Calculated properties

[r²SCAN+rVV10//rev-vdW-DF2] the reaction CCCHCO* → CCHCC* + O* on Ir(100) (remark: the same calculation in rev-vdW-DF2 missed its lab check): activation energy (E_a) relative to the adsorbed reactant state = 1.17 eV
[RPBE//rev-vdW-DF2] the reaction Si2H6* → 2 SiH3* on Mo(110) precovered with 6.2 I per nm², 1.12 nm² cell (remark: not checked against measurements; it may split as it lands; an adsorbed state may be short-lived): reaction energy with each species adsorbed separately = -0.33 eV
[r²SCAN on HSE06 geometries] α-Al₂O₃ in R3̄c, defect pair of Ga substituting for Al and C substituting for O, charge +1, spin 1/2, about C1 symmetry, nucleus: O with 1 C at 1.52 Å and 3 Al at 1.86 to 2.08 Å, 1.52 Å from the atom with the most spin (remark: this charge is never the stable one; in a test radical the isotropic part was over 25% off the all-electron value): isotropic hyperfine interaction with the oxygen-17 nucleus = -12.9 MHz, anisotropic ¹⁷O hyperfine coupling constant b (A∥ = a + 2b) = -7.46 MHz
[HSE] c-In₂O₃, Ru substituting for In, charge +1, spin 1, on the In site with 6 O at a mean 2.18 Å, about Ci symmetry, nucleus: In with 6 O at 2.12 to 2.29 Å, 3.34 Å from the atom with the most spin, mean of 2 alike (remark: the isotropic part lacks core polarization): principal ¹¹⁵In hyperfine coupling constant of smallest magnitude = 67.9 MHz, A(¹¹⁵In) principal value (second largest in magnitude) = 68.4 MHz, largest-magnitude principal value of the ¹¹⁵In hyperfine tensor = 77.4 MHz
[binary-encounter-Bethe (BEB) theory on G0W0 levels//ωB97X-D3(BJ)] gaseous Sb(SiH3)2, name: bis(silyl)antimony (remark: not checked against measurements): position of the maximum in the electron ionisation cross-section = 53 eV
[HSE06 ΔSCF on r²SCAN geometries] amorphous Ga-Zn oxide (Ga:Zn = 2:1), O atom (neighbours Ga at 1.85 Å (which has 4 O), Ga at 1.86 Å (4 O), Zn at 1.99 Å (4 O)), defect-free, quenched sample 8 (remark: not checked against measurements; a learned potential made the glass): O 1s binding energy relative to the average for oxygen in the defect-free film = 0.10 eV
[transition-state theory on RPBE//r²SCAN+rVV10] OH-terminated SiO₂(101) (α-cristobalite, single silanols, 4.9 OH nm⁻²), etch step (*O)2SiCl2 + HCl(g) → (*O)SiCl3 + *OH (HCl breaking the Si-O back bond; once the site has reacted with 1 HCl), 1.63 nm² surface cell (remark: r2SCAN+rVV10 missed its lab check on barriers): base-10 logarithm of the reaction rate in s⁻¹ per unoccupied site, starting from the gaseous reactant at 1 Torr and 25 °C = -28.4, base-10 logarithm of the reaction rate in s⁻¹ per unoccupied site, starting from the gaseous reactant at 1 Torr and 250 °C = -15.4, base-10 logarithm of the reaction rate in s⁻¹ per unoccupied site, starting from the gaseous reactant at 1 Torr and 600 °C = -8.4
[LC-ωPBE-D3(BJ)/SMD//B3LYP-D4] aqueous cleavage of the Sn-O bond of Sn(CH3)(OH)2-OSn(OH)2CH3 (a cluster model of a tin-oxo resist) by water, pure-water hydrolysis, 3 explicit water molecules added (remark: this method missed its lab check; includes the metal's uptake of water; the metal may hold too few waters; forms with a further bridge, which can be much lower, were left out): G_rel of the reactant complex (RC) at 25 °C, with the infinitely separated reactants set to zero = -13.1 kJ/mol, free energy change from the separate reactants to the Sn-O bond-breaking transition state at 25 °C = 7.5 kJ/mol, G_rel of the product complex (25 °C, reference: infinitely separated reactants) = -4.9 kJ/mol